Calculated properties

According to r2SCAN+D3(BJ), W4ReS9Te (Cm) has a mean distance from W to its 4 nearest neighbours of 2.405 Å. At the DFT (r2SCAN) level, NbWTi4Si2C8 (Pm) shows a mean distance from W to its 4 nearest neighbours of 2.000 Å and a mean distance from Nb to its 4 nearest neighbours of 2.088 Å.